| crystal | symmetry | system | functional | remark | result |
|---|---|---|---|---|---|
| one F atom replacing one O atom in a-InGaZnO4 at a reduced density of 4.75 g/cm³ | - | at an O site originally bonded to Ga at 1.88 Å, Zn at 2.01 Å, In at 2.26 Å, In at 2.45 Å | HSE06 (relaxed in HSE06) | a learned potential made the glass; not checked against measurements; one site in one model | reaction energy ΔE for V_O (charge 0) + ½F2 → filled site (charge +1) with E_F at the conduction band minimum (negative if favourable) -4.54 eV; reaction energy ΔE for V_O (charge +2) + ½F2 → filled site (charge +1) with E_F at the conduction band minimum (negative if favourable) -4.72 eV |
| oxygen atom at a regular site near the amorphous HfO2/amorphous In3GaZn2O8 interface | - | 0.5 Å into the amorphous In3GaZn2O8 from interface 1, total charge +1, reaction: O-H → H on another O, sought towards the channel's middle | HISS + transition-state theory with a kT/h prefactor | one path at one site in one model; not checked against measurements | base-10 logarithm of the reverse rate constant (s⁻¹) including zero-point energy at 125 °C 4.4; base-10 logarithm of the reverse rate constant (s⁻¹) including zero-point energy at 400 °C 8.1 |
| aqueous cleavage of the Si-Si bond of SiH3-SiH3 (a cluster model of silicon) by water (helped by NH3) | - | 3 further explicit waters, etchant at 1 mol/L, associative path | B3LYP-D4/C-PCM | this method missed its lab check | Gibbs free energy at 25 °C of the upper point relative to the lower point (points taken from the ωB97M-V barrier) 99.1 kJ/mol |
| Ge | Fd-3m | coherent twin boundary on (111), with 2×10²⁰ free holes per cm³ | r2SCAN | not checked against measurements | fault energy per unit area 34.9 mJ/m² |